Simulation summary

We ran DFT-PBE on Ga4SbAs3 (P-43m) and found that its mixing energy relative to GaAs and GaSb in the F-43m structure is 24.64 meV atom⁻¹.